Calculated properties

Task: estimate the DFT-r2SCAN result for VMo3S7Se [P3m1, no. 156].
Answer: average DOS within approximately ±0.4 eV of the Fermi level 0.104 states/eV per atom, DOS spin polarization near EF -45.62 % and largest atomic spin magnetic moment 0.955 Bohr magnetons

Q: What does rev-vdW-DF2 give for Nb3WSeTe7 [R3m, no. 160]?
A: The average DOS within approximately ±0.4 eV of the Fermi level is 0.638 states/eV per atom.

Q: What does DFT (LDA) give for Fe3PtPdNi7 [Pmmm, no. 47]?
A: The average DOS within approximately ±0.4 eV of the Fermi level is 0.982 states/eV per atom, the DOS spin polarization near EF is -59.92 % and the largest atomic spin magnetic moment is 2.971 Bohr magnetons.

Q: What does DFT-HSE06 give for TaNb2Si6 [C222]?
A: The average DOS within approximately ±0.4 eV of the Fermi level is 0.254 states/eV per atom.

Task: estimate the DFT-HSE06 result for Ba3Mg6Pt3Ag2Au [Fmm2, no. 42] (remark: doubtful: the average over energy may be far from the value at the Fermi level itself, and can even change the other way).
Answer: average DOS within approximately ±0.4 eV of the Fermi level 0.374 states/eV per atom

Q: What does vdW-DF-cx give for Ta4FeP [P4/mcc] (+1.2% biaxial strain in the (001) plane)?
A: The average DOS within approximately ±0.4 eV of the Fermi level is 0.853 states/eV per atom.

Q: What does optB88-vdW give for W2Mo2CrN5 [P3m1, no. 156] (P = 5 GPa)?
A: The average DOS within approximately ±0.4 eV of the Fermi level is 0.639 states/eV per atom.

Task: estimate the TASK result for orthorhombic TiNiSi.
Answer: average DOS within approximately ±0.4 eV of the Fermi level 0.427 states/eV per atom

Q: What does r2SCAN-L give for pyrite LiO2 (P = 10 GPa)?
A: The average DOS within approximately ±0.4 eV of the Fermi level is 1.124 states/eV per atom.

Task: estimate the DFT-PBEsol result for CrPd9Ag2 [P4/mmm, no. 123] (spin-paired calculation).
Answer: average DOS within approximately ±0.4 eV of the Fermi level 1.275 states/eV per atom and E − E(FM start) 498.7 meV per Cr atom

Task: estimate the DFT-r2SCAN result for MoNi5Si6 [P4mm, no. 99].
Answer: average DOS within approximately ±0.4 eV of the Fermi level 0.339 states/eV per atom

Q: What does r2SCAN+D3(BJ) give for AgIn5 [I4/mcm, no. 140] (P = 1 GPa) (remark: doubtful)?
A: The average DOS within approximately ±0.4 eV of the Fermi level is 0.335 states/eV per atom.

Q: What does DFT-PBEsol give for Mo2Re2S3Te5 [P3m1, no. 156]?
A: The average DOS within approximately ±0.4 eV of the Fermi level is 0.497 states/eV per atom, the DOS spin polarization near EF is 4.29 % and the largest atomic spin magnetic moment is 0.219 Bohr magnetons.

Q: What does DFT (LDA) give for HfZr2SnTe8 [P2/m, no. 10]?
A: The average DOS within approximately ±0.4 eV of the Fermi level is 0.367 states/eV per atom.

Task: estimate the DFT-PBEsol result for HfTaNbWSi2 [Amm2].
Answer: average DOS within approximately ±0.4 eV of the Fermi level 0.634 states/eV per atom and relative energy vs. Cm ordering 0.292 meV/atom

Task: estimate the DFT-PBEsol result for Cu6AgAuZn4 [I4/mmm, no. 139].
Answer: average DOS within approximately ±0.4 eV of the Fermi level 0.271 states/eV per atom

Task: estimate the vdW-DF3-opt2 result for CaPd6Bi [Amm2, no. 38].
Answer: average DOS within approximately ±0.4 eV of the Fermi level 0.528 states/eV per atom

Task: estimate the DFT-r2SCAN result for Ba4CoCuSi6 [Fmm2].
Answer: average DOS within approximately ±0.4 eV of the Fermi level 0.459 states/eV per atom, DOS spin polarization near EF -16.99 % and largest atomic spin magnetic moment 1.586 Bohr magnetons

Task: estimate the DFT (LDA) result for SrLi6Zn4 [P-6m2, no. 187] (constrained to the SrMg6Zn4 lattice).
Answer: average DOS within approximately ±0.4 eV of the Fermi level 0.513 states/eV per atom

Task: estimate the DFT-HSE06 result for D024 HfPd3.
Answer: average DOS within approximately ±0.4 eV of the Fermi level 0.124 states/eV per atom

Q: What does vdW-DF give for Nb4CoPt3Si4 [Pm, no. 6]?
A: The average DOS within approximately ±0.4 eV of the Fermi level is 0.574 states/eV per atom.

Task: estimate the DFT-r2SCAN result for HfZr3Ti4Ge4 [Amm2, no. 38] (-3.6% biaxial strain parallel to (010)).
Answer: average DOS within approximately ±0.4 eV of the Fermi level 0.854 states/eV per atom, E_strain 46.15 meV/atom and average of the two in-plane principal stresses (tension taken as positive) -12.63 GPa

Q: What does DFT (LDA) give for Y9Al3SO2 [P-3m1]?
A: The average DOS within approximately ±0.4 eV of the Fermi level is 0.622 states/eV per atom.

Q: What does r2SCAN-L give for NbSnS4 [Pmmn, no. 59]?
A: The average DOS within approximately ±0.4 eV of the Fermi level is 0.391 states/eV per atom.